First-principles data

With ωB97X-D3(BJ), we obtain for the gas-phase insertion reaction of GeH2 with MoO2Cl2 giving MoO2(GeH2Cl)Cl a Mo···Cl separation in the product after cleavage of this bond of 3.62 angstrom, a product Mayer bond order for the broken molybdenum–chlorine bond of 0.06, a Mo-Ge distance in the product (new bond) of 2.57 angstrom, a Mayer bond index for the Mo-Ge bond formed in the product of 0.89, a Ge-Cl distance in the product (new bond) of 2.16 angstrom and a Mayer bond index for the Ge-Cl bond formed in the product of 1.00.
With ωB97X-D3(BJ), we obtain for the gas-phase reaction MoOCl4 + SiH3OSiOSiH3 → MoO(SiCl(OSiH3)2)Cl3 (second reactant: a molecular model of a twofold Si, which is a silylene; surface modeled: silica) a Mo···Cl separation in the product after cleavage of this bond of 3.57 angstrom, a product Mayer bond order for the broken molybdenum–chlorine bond of 0.06, a Mo-Si distance in the product (new bond) of 2.57 angstrom, a Mayer bond index for the Mo-Si bond formed in the product of 0.81, a Si-Cl distance in the product (new bond) of 2.05 angstrom and a Mayer bond index for the Si-Cl bond formed in the product of 1.16.
Calculations on the transition state for the gas-phase ligand-exchange reaction MoO2Cl2 + BBr3 → MoO2BrCl + BBr2Cl (step 2 of the 2-step singlet mechanism) with ωB97X-D3(BJ) yield a r(Mo–Cl) of the scissile bond of 2.75 angstrom, a molybdenum-chlorine bond order from Mayer analysis for the bond that the reaction breaks of 0.38, a r(B–Br) of the scissile bond of 2.34 angstrom, a boron-bromine bond order from Mayer analysis for the bond that the reaction breaks of 0.52, a Mo-Br internuclear distance for the bond formed in going from reactants to products of 2.50 angstrom and a Mayer bond order of the new Mo–Br bond made by the reaction of 0.80.
With ωB97X-D3(BJ), we obtain for the gas-phase protolysis MoH2Cl2 + H2 → MoH3Cl + HCl a Mo–Cl bond distance (reacting bond, first reactant) of 2.23 angstrom, a Mayer bond order (MBO) of the reactive Mo–Cl bond in the first reactant of 1.09, a Hirshfeld partial charge on the Mo atom of the first reactant of 0.56 e, a bond length r(H–H) for the reacting bond of reactant 2 of 0.76 angstrom and a H-H Mayer bond order (reacting bond, second reactant) of 1.00.
Calculations on the transition state for the gas-phase ligand-exchange reaction MoH3Cl + SiH4 → MoH4 + SiH3Cl (triplet pathway) with ωB97X-D3(BJ) yield a length of the Mo-Cl bond being cleaved of 2.47 angstrom, a Mo-Cl Mayer bond order (breaking bond) of 0.54, a length of the Si-H bond being cleaved of 1.70 angstrom, a Si-H Mayer bond order (breaking bond) of 0.46, a distance between the Mo and H atoms of the bond being made of 1.75 angstrom and a Mayer bond order of the developing molybdenum–hydrogen bond of 0.48.
Calculations on the gas-phase ligand exchange MoO2(acac)2 + SiH2Cl2 → MoO2(acac)Cl + SiH2ClOC(CH3)(CHC(CH3)(O)) (acac: acetylacetonate) with ωB97X-D3(BJ) yield a length of the newly formed Mo–Cl bond in the first product of 2.30 angstrom, a BO_Mayer(Mo–Cl) of the new bond in product 1 of 0.99, a partial atomic charge (Hirshfeld) on Mo in product 1 of 0.92 e, a length of the new silicon–oxygen bond in the second reaction product of 1.72 angstrom, a MBO(Si–O) for the new bond in the second product of 1.38 and a Hirshfeld charge of the silicon atom in the second product of 0.35 e.
Calculations on gaseous MoCl4(thf)2 (name: tetrachlorobis(tetrahydrofuran)molybdenum) with ωB97X-D3(BJ) yield a central atom–ligand distance d(Mo–Cl) of 2.349 angstrom, a central atom–ligand distance d(Mo–O) of 2.050 angstrom, a min ∠Cl-Mo-Cl of 89 °, a maximum Cl-Mo-Cl angle of 180 °, a θ_Cl-Mo-O of 90 ° and an O–Mo–O valence angle of 180 °.
Calculations on MoCl3F + HF → MoCl2F2 + HCl (gas-phase protonolysis) with ωB97X-D3(BJ) yield a Mo–Cl bond distance (reacting bond, first reactant) of 2.23 angstrom, a Mayer bond order (MBO) of the reactive Mo–Cl bond in the first reactant of 1.12, a Hirshfeld partial charge on the Mo atom of the first reactant of 0.71 e, a bond distance d(H–F) (reactant 2, reacting bond) of 0.93 angstrom and a Mayer bond order (MBO) of the reactive H–F bond in the second reactant of 0.97.